## the 180° domain wall on (010) in polar orthorhombic (Pca21) HfO2, with the tetragonal pattern kept and the polar layers in register
r2SCAN+rVV10 results
remark: not checked against measurements
calculated band gap Eg (of a single domain, on the supercell's k-mesh): 4.98 eV
calculated band gap Eg (with the walls, on the supercell's k-mesh): 4.86 eV
valence-band edge shift with respect to the single domain: 0.14 eV
ΔEc relative to a single domain: 0.02 eV

## wurtzite MgO with 2 Be for Mg in 16 formula units, one SQS supercell relaxed to zero stress, P2/m symmetry
HSE06 on r2SCAN+rVV10 geometries results
remark: not checked against measurements; the wurtzite cell's phonons weren't tested
calculated band gap Eg: 4.96 eV

## antipolar orthorhombic (Pbca) HfO2 doped with 6.25 cat.% Sc, charge-compensated by oxygen vacancies on 1.56% of the O sites, on a (001) polar-phase template at -3% epitaxial strain, in its own energetically favored orientation, one Hf30Sc2O63 quasirandom configuration
HSE06 on r2SCAN+rVV10 geometries results
remark: not checked against measurements
calculated band gap Eg (counting any defect levels): 5.14 eV

## monoclinic (P21/c) Hf0.5Zr0.5O2 with La on 6.25% of cation sites and F on 3.12% of anion sites, σ = 0, single SQS configuration, Hf15Zr15La2O62F2
GGA-PBEsol results
remark: not checked against measurements
calculated band gap Eg (counting any defect levels): 3.83 eV

## cobalt-doped tetragonal HfO2 (space group P42/nmc) with Co on 6.25% of its cation sites and compensating vacancies on 3.12% of its O sites, σ = 0, single SQS configuration, Hf30Co2O62
DFT-LDA results
remark: not checked against measurements; the tetragonal cell is distorted, and is tetragonal only on average
calculated band gap Eg (counting any defect levels): 0.55 eV

## antipolar orthorhombic (Pbca) ZrO2 doped with 6.25 cat.% Ca, charge-compensated by oxygen vacancies on 3.12% of the O sites, σ = 0, single SQS configuration, Zr30Ca2O62
HSE06 on r2SCAN+rVV10 geometries results
remark: not checked against measurements
calculated band gap Eg (counting any defect levels): 5.12 eV

## nickel-doped ZrO2 in the polar Pca2_1 phase, Ni on 9.38% of cation sites with compensating V_O on 4.69% of O sites, unstressed, one Zr29Ni3O61 SQS, uniform polarization inversion, SA-type oxygen displacement across the cation planes, Pbcm structure on the path
HSE06 on r2SCAN+rVV10 geometries results
calculated band gap Eg (at the transition state): 4.19 eV

## tetragonal (P42/nmc) ZrO2 with Fe on 12.5% of the cation sites and compensating vacancies on 3.12% of the O sites, stress-free, one quasi-random Zr28Fe4O62 cell
HSE06 on r2SCAN+rVV10 geometries results
remark: not checked against measurements; the tetragonal cell is distorted, and is tetragonal only on average
calculated band gap Eg (counting any defect levels): 3.66 eV

## polar orthorhombic (Pca21) ZrO2 with Si on 6.25% of the cation sites, with the dopants filling adjacent cation planes in turn, normal to the polar phase's c axis, stress-free, Zr30Si2O64 cell, uniform polarization reversal through the tetragonal structure
HSE06 on r2SCAN+rVV10 geometries results
calculated band gap Eg (at the transition state): 5.51 eV

## ZrO2:Ga (6.25 cat%) in the monoclinic P21/c phase with compensating V_O on 1.56% of sites, on a (111) polar-phase template at +3% epitaxial strain, in its own energetically favored orientation, one Zr30Ga2O63 quasirandom configuration
HSE06 on r2SCAN+rVV10 geometries results
remark: not checked against measurements
calculated band gap Eg (counting any defect levels): 5.28 eV

## ZrO2 (polar orthorhombic, No. 29) doped with Y and Ta on 6.25% and 6.25% of the cation sites respectively, unstressed, one Zr28Y2Ta2O64 SQS, uniform polarization inversion, SA-type oxygen displacement across the cation planes, Pbcm structure on the path
HSE06 on r2SCAN+rVV10 geometries results
calculated band gap Eg (at the transition state): 5.24 eV

## cubic zinc-blende AlN with 25% of the cations substituted by Zn and 25% by Hf, σ = 0, single SQS configuration, Al24Zn12Hf12N48
HSE06 on r2SCAN+rVV10 geometries results
remark: this method missed its lab check
calculated band gap Eg (counting any defect levels): 2.37 eV

## barium-doped ZrO2 in the polar Pca2_1 phase, Ba on 6.25% of cation sites with compensating V_O on 3.12% of O sites, (111) layer biaxially strained by 0%, one Zr30Ba2O62 quasirandom cell, no configurational averaging
HSE06 on r2SCAN+rVV10 geometries results
remark: not checked against measurements
calculated band gap Eg (counting any defect levels): 5.21 eV

## perovskite (SrTiO3)_4 cell with 1 O missing and In occupying 2 of the Ti positions, most stable of the configurations tested, unstressed, monoclinic Cm
DFT-LDA results
remark: not checked against measurements
calculated band gap Eg: 2.92 eV

## layered hexagonal (held flat) AlN with B on 25% of the cation sites, with the dopants filling adjacent basal planes in turn, stress-free, Al36B12N48 cell
r2SCAN+rVV10 results
remark: the same calculation in HSE06 missed its lab check
calculated band gap Eg (counting any defect levels): 3.47 eV

## layered hexagonal (held flat) GaN with Sc on 50% of the cation sites, clamped to the wurtzite phase's (0001) plane at -2% biaxial strain, one quasi-random Ga24Sc24N48 cell
HSE06 on r2SCAN+rVV10 geometries results
remark: this method missed its lab check
calculated band gap Eg (counting any defect levels): 2.69 eV

## polar orthorhombic (Pca21) Hf0.5Zr0.5O2 with N on 6.25% of the anion sites and compensating vacancies on 3.12% of the O sites, stress-free boundary conditions, one quasirandom Hf16Zr16O58N4 simulation cell, whole-cell polarization switching that swaps polar and spacer layers
HSE06 on r2SCAN+rVV10 geometries results
calculated band gap Eg (at the transition state): 4.31 eV

## wurtzite GaN with Gd on 16.7% of the cation sites, (0001) film at +1% biaxial strain, one quasi-random Ga40Gd8N48 cell
DFT-LDA results
remark: the same calculation in HSE06 missed its lab check; 4f levels left out
calculated band gap Eg (counting any defect levels): 1.91 eV

## ZrO2:Ge (Pca2₁, Ge on 6.25% of cation sites), ε = -2% (biaxial), (001) film, Zr30Ge2O64 SQS supercell, uniform P reversal, spacer and polar layers trading places
HSE06 on r2SCAN+rVV10 geometries results
calculated band gap Eg (at the transition state): 5.57 eV

## (111)-stacked superlattice of perovskite-structured SrTiO3 and SrHfO3, P-1 phase, 3/1 cation-layer periodicity, no external stress
HSE06 on r2SCAN+rVV10 geometries results
remark: not checked against measurements
calculated band gap Eg: 3.82 eV

## the 180° domain wall on (100) in polar orthorhombic (Pca21) Hf0.5Zr0.5O2, with the tetragonal pattern kept and the polar layers in register, cations ordered in planes that alternate along c, at +2% biaxial strain across the polar axis
r2SCAN+rVV10 results
remark: not checked against measurements
calculated band gap Eg (of a single domain, on the supercell's k-mesh): 4.49 eV
calculated band gap Eg (with the walls, on the supercell's k-mesh): 4.26 eV
valence-band edge shift with respect to the single domain: 0.15 eV
ΔEc relative to a single domain: -0.08 eV

## rock salt Zn0.67Mg0.33O with Ga on 12.5% of the cation sites and compensating vacancies on 6.25% of the cation sites, stress-free, one quasi-random Zn23Mg16Ga6O48 cell
GGA-PBEsol results
remark: the same calculation in HSE06 missed its lab check
calculated band gap Eg (counting any defect levels): 1.63 eV

## ZrO2 (polar orthorhombic, No. 29) doped with Y and Nb on 6.25% and 6.25% of the cation sites respectively, on a (001) polar-phase template at 0% epitaxial strain, in its own energetically favored orientation, one Zr28Y2Nb2O64 quasirandom configuration
HSE06 on r2SCAN+rVV10 geometries results
remark: not checked against measurements
calculated band gap Eg (counting any defect levels): 4.69 eV

## boron-doped wurtzite AlN (8.33% of cation sites), film orientation (0001), -1% biaxial strain, single quasi-random Al44B4N48 supercell, lowest unconstrained path located for switching 48 formula units
HSE06 on r2SCAN+rVV10 geometries results
calculated band gap Eg (at the transition state): 5.43 eV